Computed values

zirconium trialuminide (Al3Zr) (space group I4/mmm, No. 139), nearest-neighbor O_{i}–Va_{Al} pair, Al vacancy on the 4d site, D0_23 structure by r²SCAN + defect scattering theory (remark: not checked against measurements) -> residual resistivity in the dilute limit (averaged over directions) 31.3 μΩ cm per at.%, residual resistivity in the dilute limit (along a) 18.1 μΩ cm per at.%, residual resistivity in the dilute limit (along c) 57.8 μΩ cm per at.%
NiSi (space group Pnma), added S atom, having taken the site of one Ni, which it pushed off by RPBE + defect scattering theory (remark: not checked against measurements; a host atom left its site as it relaxed; another form may be the real one; another form has nearly the same energy) -> residual resistivity in the dilute limit (averaged over directions) 35.8 μΩ cm per at.%
Zr2Si (space group I4/mcm), interstitial N next to a vacancy of Zr by r²SCAN + defect scattering theory (remark: not checked against measurements) -> residual resistivity in the dilute limit (averaged over directions) 69.2 μΩ cm per at.%, residual resistivity in the dilute limit (along a) 90.3 μΩ cm per at.%, residual resistivity in the dilute limit (along c) 26.9 μΩ cm per at.%
Al2La (space group Fd-3m), added La atom, having taken the site of one Al, which it pushed off by PBEsol + defect scattering theory (remark: not checked against measurements; less reliable, as a host atom has left its site) -> residual resistivity in the dilute limit 75.8 μΩ cm per at.%